DFT results

TASK gives P_Si associated with H near the HfO2/SiO2/Si0.75Ge0.25(001) interface, Si0.75Ge0.25 strained to Si (7.3 Å beneath interface 1 in Si0.75Ge0.25, upper (001) Si0.75Ge0.25–SiO2 interface) (remark: one site in one model; one charge is only metastable; the passivant doesn't stay bonded at the defect; its depth differs with its charge; the same calculation in HSE06 missed its lab check) an energy of the +2/0 transition level relative to the valence-band edge of Si0.75Ge0.25 of -0.08 eV and an energy of the +1/0 transition level relative to the valence-band edge of Si0.75Ge0.25 of -0.19 eV. HSE06 predicts that a regular Si–Si bond carrying 2 additional H atoms, near the SiO2/Si-strained Si0.75Ge0.25(001) interface (1.6 angstroms inside the Si0.75Ge0.25 from interface 1) (remark: one site in one model; one charge is only metastable; the defect moves or rebonds away from this site; its depth differs with its charge; this method missed its lab check) has an energy of the +2/+1 transition level relative to the valence-band edge of Si0.75Ge0.25 of -0.79 eV.